Within GGA-PBEsol, SiGe in P3m1, trigonal is found to have a lowest Γ-point phonon frequency excluding acoustic modes (imaginary reported as negative) of 45.10 cm-1.

InGa3Se2S2 in P3m1 (+1.5% uniaxial strain along [1-100]) was studied in PBE+D3(BJ), where its lowest Γ-point phonon frequency excluding acoustic modes (imaginary reported as negative) equals 19.57 cm-1.

Within GGA-PBEsol, HfZrN2 in P4/mmm, tetragonal (+1% uniaxial deformation along [100]) is found to have a lowest Γ-point phonon frequency excluding acoustic modes (imaginary reported as negative) of 176.1 cm-1.

SnHfS2Se2 in P2/m, monoclinic was studied in PBE+D3(BJ), where its lowest Γ-point phonon frequency excluding acoustic modes (imaginary reported as negative) equals 42.38 cm-1.

Cu2AuIn in F-43m, cubic (under 16 GPa pressure) was studied in GGA-PBEsol, where its lowest Γ-point phonon frequency excluding acoustic modes (imaginary reported as negative) equals 136.1 cm-1.

Ba2InSbO6 in P4/mmm was studied in PET-MAD-S 1.6 (machine-learned potential), where its lowest Γ-point phonon frequency excluding acoustic modes (imaginary reported as negative) equals 86.68 cm-1.

Within GGA-PBEsol, Ga2AlN3 in P63mc (+1.12% shear strain between [0001] and [11-20]) is found to have a lowest Γ-point phonon frequency excluding acoustic modes (imaginary reported as negative) of 79.72 cm-1, a one-third of the trace of the high-frequency dielectric tensor of 5.346 and a static refractive index n(0) averaged over directions of 2.312.

L10 NiFe (-1.5% uniaxial deformation along [001]) was studied in EAM (force field), where its lowest Γ-point phonon frequency excluding acoustic modes (imaginary reported as negative) equals 392.4 cm-1.

Within r²SCAN, AuCu I (-0.5% equibiaxial strain in (001)) is found to have a lowest Γ-point phonon frequency excluding acoustic modes (imaginary reported as negative) of 134.1 cm-1.

Li2SbNbO6 in R-3, rhombohedral (+1.5% uniaxial deformation along [0001]) was studied in MACE-MPA-0 (machine-learned potential), where its lowest Γ-point phonon frequency excluding acoustic modes (imaginary reported as negative) equals 141.3 cm-1.

Within r²SCAN, PbTiO3 (lead titanium oxide) in Pm-3m, cubic (under 8 GPa pressure) is found to have a lowest Γ-point phonon frequency excluding acoustic modes (imaginary reported as negative) of -98.89 cm-1.

SnZnTe2 in P4/mmm, tetragonal was studied in GGA-PBE, where its lowest Γ-point phonon frequency excluding acoustic modes (imaginary reported as negative) equals -63.86 cm-1.

Within GGA-PBEsol, MgZn2S3 in P3m1, trigonal is found to have a lowest Γ-point phonon frequency excluding acoustic modes (imaginary reported as negative) of 55.48 cm-1, a one-third of the trace of the high-frequency dielectric tensor of 5.373, a static refractive index n(0) averaged over directions of 2.318 and a birefringence n∥ − n⊥ relative to the optic axis of -0.036.

Fe3PtCo4 in P4/mmm was studied in MACE-MPA-0 (machine-learned potential), where its lowest Γ-point phonon frequency excluding acoustic modes (imaginary reported as negative) equals 80.00 cm-1.

Within GGA-PBEsol, SrSnO3 in Imma (-4.5% biaxial strain in the (001) plane) is found to have a lowest Γ-point phonon frequency excluding acoustic modes (imaginary reported as negative) of 104.3 cm-1, a one-third of the trace of the high-frequency dielectric tensor of 4.309 and a static refractive index n(0) averaged over directions of 2.076.

Within PBE+D3(BJ), Sb2Se2Te in R-3m, rhombohedral (+1% equibiaxial strain in (0001)) is found to have a lowest Γ-point phonon frequency excluding acoustic modes (imaginary reported as negative) of 57.84 cm-1.

LiInSe2 in Pna21 was studied in GGA-PBEsol, where its lowest Γ-point phonon frequency excluding acoustic modes (imaginary reported as negative) equals 40.32 cm-1, its one-third of the trace of the high-frequency dielectric tensor equals 5.964 and its static refractive index n(0) averaged over directions equals 2.442. In the lab, LiInSe2 (Pna21) shows a refractive index of 2.2522 (single crystal, at 10000 nm, middle principal value, as-grown crystal, n_Y).

VNi2 in I4/mmm, tetragonal was studied in PET-OMat-S (machine-learned potential), where its lowest Γ-point phonon frequency excluding acoustic modes (imaginary reported as negative) equals 204.9 cm-1.

L12 YPt3 in Pm-3m, cubic was studied in GGA-PBEsol, where its lowest Γ-point phonon frequency excluding acoustic modes (imaginary reported as negative) equals 124.0 cm-1.

Within GGA-PBEsol, tetragonal BaTiO3 in P4mm (-0.5% uniaxial strain along [001]) is found to have a lowest Γ-point phonon frequency excluding acoustic modes (imaginary reported as negative) of -131.5 cm-1.

Within EAM (force field), FePtNi2 in F-43m is found to have a lowest Γ-point phonon frequency excluding acoustic modes (imaginary reported as negative) of 175.3 cm-1.

Within GGA-PBE, Sr2HfTiO6 in Amm2, orthorhombic is found to have a lowest Γ-point phonon frequency excluding acoustic modes (imaginary reported as negative) of 69.96 cm-1.

L12 PdAu3 (+1.5% uniaxial deformation along [001]) was studied in GGA-PBEsol, where its lowest Γ-point phonon frequency excluding acoustic modes (imaginary reported as negative) equals 93.68 cm-1.

Zn2SSe in P3m1 was studied in PET-MAD-S 1.6 (machine-learned potential), where its lowest Γ-point phonon frequency excluding acoustic modes (imaginary reported as negative) equals 47.97 cm-1.